First-principles data

Calculations on CsAsO₃ (space group P4̄2₁c) with r2SCAN yield a heat of formation of -1.66 eV/atom.
With r2SCAN+rVV10, we obtain for LiPo₄Te₃ (space group P4/nmm) a heat of formation of -0.16 eV/atom.
With r2SCAN+rVV10, we obtain for ZrSnF6 (space group R-3) a heat of formation of -3.38 eV/atom.
Calculations on HgZn₄Te₅ (space group Cmc2₁) with r2SCAN+rVV10 yield a net spin moment of 0.00 Bohr magnetons per atom.